At the r2SCAN level, an O atom (bonded to 2 In and 2 Ga; 3.37 Å from the defect) at interstitial H (charge +1; as a hydroxyl; nearest metals Ga at 2.5 Å, Zn at 2.7 Å, Zn at 2.7 Å, In at 2.8 Å and Zn at 2.8 Å) in a-InGaZnO4 model prepared by cooling at 3 K/ps (remark: not checked against measurements; a learned potential made the glass; without the cell's charged background, about 0.2 eV higher per unit of positive charge; with the core hole its sign may differ) shows an O 1s BE shift (initial state only) vs. mean O BE of the defect-free film of 0.13 eV and a defect-induced initial-state shift in the O 1s binding energy of the same atom of 0.17 eV.